First-principles data

B3LYP-D4/C-PCM with 12 explicit outer waters gives [Cu(NO₃)₃(H₂O)]²⁻ in aqueous solution (tetrahedral, singlet, ligand bound by 3 O; ligand, in any protonation state: nitrate) a mean bond length from Cu to the ligand's O of 2.134 Å, a mean bond length from Cu to water of 2.127 Å, a number of hydrogen bonds donated to the outer waters of 2 and a number of hydrogen bonds accepted from the outer waters of 8.